Computed values

tetragonal Cs4RuO4(100) slab (space group I4/m), 17.0 Å film by WC (remark: not the ground state) → electron affinity 0.44 eV
hexagonal Au2Sb (space group P6_3/mmc) by r²SCAN → density of states N(E) averaged over approximately E_F ± 0.2 eV 0.320 states/eV per atom